formula; space group; case; functional; mean isomer shift against Ru metal [mm/s]
Y5NiRu4; P4/mmm; 99Ru Mössbauer spectroscopy; DFT-r2SCAN; -0.18
Nb5Ru6Sb; Immm; 99Ru Mössbauer spectrum; DFT-r2SCAN; -0.13
Mn2Ru3Ga; Cmmm; 99Ru Mössbauer spectroscopy; DFT-r2SCAN; -0.27
TiRuB; Pbam; 99Ru Mössbauer spectroscopy; DFT-r2SCAN; -0.06
WRu6Al5; Cmmm; 99Ru Mössbauer spectroscopy; DFT-r2SCAN; -0.34
Ta4FeRu3; I4/mmm; 99Ru Mössbauer spectroscopy; DFT-r2SCAN; 0.07